Calculated properties

YZnAl [Pnma] was studied in r²SCAN, where its atomic volume equals 20.4 Å3/atom. Within HSE06, rhombohedral Cr₂Se₃ is found to have a theoretical E_g of 0.00 eV. Within r2SCAN+rVV10, BiSb₂Te₃ [P-3m1] is found to have a ⟨q_Bader⟩(Bi) of 0.72 e, a ⟨q_Bader⟩(Sb) of 0.32 e and a ⟨q_Bader⟩(Te) of -0.46 e. Within r²SCAN, BaSrNb₂O₆ [P4/mmm] is found to have a 5p-projected electron count per Ba site in the occupied bands of 5.9, a DOS-weighted average of E − E_F over occupied Ba 5p states of -14.22 eV, a 4d-projected electron count per Nb site in the occupied bands of 3.0, a DOS-weighted average of E − E_F over occupied Nb 4d states of -5.36 eV, a 2p-projected electron count per O site in the occupied bands of 5.0 and a DOS-weighted average of E − E_F over occupied O 2p states of -5.94 eV. Within r2SCAN+U shifted to the HSE06 gap, CsBa₂Co₂F₁₁ [I-4m2] is found to have a refractive index for 589 nm light polarised normal to the c axis of 1.56 and a refractive index n_c at 589 nm of 1.55. RaBrCl [Pnma] was studied in r2SCAN+rVV10, where its 4p-projected electron count per Br site in the occupied bands equals 5.8, its mean energy of the filled bromine 4p states measured from the valence band edge equals -0.82 eV, its 3p-projected electron count per Cl site in the occupied bands equals 5.8 and its mean energy of the filled chlorine 3p states measured from the valence band edge equals -1.46 eV. Ca₂AuP [P2₁/m] was studied in r²SCAN, where its electron effective mass along a direction 4° from the reciprocal axis c* equals 0.14 mₑ, its electron effective mass at 4° from the a axis equals 0.88 mₑ and its electron mass parallel to the b-axis equals 1.1 mₑ. La₂MgO₂Se₂ [P-4m2] was studied in r²SCAN, where its bulk modulus B equals 68 GPa. Within r²SCAN, MgPt₂Al₂ [Pmmn] (remark: metallic, and in good metals electrons carry most of the heat) is found to have a B/G ratio of 3.66, a longitudinal wave speed c_L of 4.37 km/s, a transverse speed of sound of 1.96 km/s, an average speed of sound of 2.21 km/s, a Debye temp. of 258 K and a glass limit of κ_lat of 0.71 W m⁻¹ K⁻¹. Within r²SCAN, Ba₃Bi₂ScO₉ [P-3m1] is found to have an ε_2^inter(3 eV) of 1.5 and an ε_2^inter(5 eV) of 1.5. Cr3PtB3 [Cmcm] was studied in r²SCAN, where its bulk modulus B equals 177 GPa. Within r²SCAN, SrAu₁₁Ge [C2/m] is found to have a lightness in the CIE L*a*b* color space of 83, an a* value of 1, a b* value of 11 and a chroma C* of 11. Within r²SCAN, Rb₂ZrW₃O₁₂ [R-3m] is found to have an average volume of rubidium atoms by Bader partitioning of 30.2 Å^3, an average volume of zirconium atoms by Bader partitioning of 10.0 Å^3, an average volume of tungsten atoms by Bader partitioning of 8.5 Å^3 and an average volume of oxygen atoms by Bader partitioning of 15.4 Å^3. Cr₂(CN₂)₃ [R-3c] was studied in r²SCAN, where its net spin moment equals 0.55 μ_B/atom. Within r²SCAN, TlCdO(PO4) [C2/c] is found to have an average volume of thallium atoms by Bader partitioning of 15.4 Å^3, an average volume of cadmium atoms by Bader partitioning of 15.6 Å^3, an average volume of phosphorus atoms by Bader partitioning of 2.9 Å^3 and an average volume of oxygen atoms by Bader partitioning of 14.3 Å^3. Within r²SCAN, SrPtAl [Pbcm] is found to have a Sr 4d PDOS at E_F (states/eV/Sr atom) of 0.43, a Pt 5d PDOS at E_F (states/eV/Pt atom) of 0.12 and an Al 3p PDOS at E_F (states/eV/Al atom) of 0.38. Within HSE06, CaZnGe2N4 [I-4] is found to have a theoretical E_g of 3.08 eV. Cr₂NiB₂ [P4/mbm] was studied in r2SCAN with spin–orbit coupling, where its magnetic anisotropy constant K equals -0.33 MJ/m³ and its magneto-crystalline anisotropy energy E_MCA equals -0.046 meV per magnetic atom. Within r2SCAN+rVV10, C₁₂H₁₄N₂O₂S₄ [P2₁/c] is found to have a m_e* along c of 0.87 mₑ and an electron mass parallel to the b-axis of 4.0 mₑ. Within r²SCAN, Ag2CdZn3Ga2S8 [P1] is found to have a valence-band separation E_v1 − E_v2 of 0.01 eV. Within r2SCAN+rVV10, Rb2TeI4Br2 [C2/m] is found to have a valence-band separation E_v1 − E_v2 of 0.25 eV. Within r²SCAN, Y₂RuZn₁₆ [R3m] is found to have a resistivity × MFP, worst axis of 25.6 ×10⁻¹⁶ Ω m². Within r²SCAN, BaLaAu10 [Pmmm] is found to have an ε_2^inter(3 eV) of 8.3 and an ε_2^inter(5 eV) of 6.0. YHS [P-6m2] was studied in r²SCAN, where its E_f equals -1.78 eV atom⁻¹. K₃HgMn₂Cl₉ [P-3m1] was studied in r2SCAN+U+rVV10, where its net spin moment equals 0.00 μ_B/atom. Li₂Pd(SO₄)₂ [P-1] was studied in r2SCAN with spin–orbit coupling, where its band gap E_g including spin-orbit coupling (r2SCAN) equals 1.92 eV. Within r²SCAN, Rb₂ZrBr₈ [C2/m] is found to have an electronic band gap at the r2SCAN level without SOC of 2.12 eV. La3AlSe2 [Immm] was studied in r2SCAN+rVV10, where its plasma energy equals 2.33 eV, its r.m.s. Fermi speed equals 4.25 ×10⁵ m/s, its product of resistivity and mean free path equals 40.8 ×10⁻¹⁶ Ω m², its minimum plasma frequency equals 2.08 eV, its plasma frequency along the direction where it is highest equals 2.44 eV and its ρλ product along the best axis equals 33.4 ×10⁻¹⁶ Ω m². Within r²SCAN, Ti4Co2Pt3 [P-3m1] is found to have a resistivity × MFP, worst axis of 36.3 ×10⁻¹⁶ Ω m² and a spin polarization of the current of 34 %. Within r2SCAN+rVV10, Sb2XeF14 [P-1] is found to have a theoretical minimum direct energy gap of 3.14 eV and a theoretical band gap including spin-orbit coupling of 3.14 eV. Within r²SCAN, Ni₄Cu₃Si [I4/mmm] is found to have an electronic density of states at the Fermi level N(E_F) of 0.39 per eV per atom. Y₄CSe₃ [I4/mmm] was studied in r²SCAN, where its resistivity × MFP, worst axis equals 25.4 ×10⁻¹⁶ Ω m².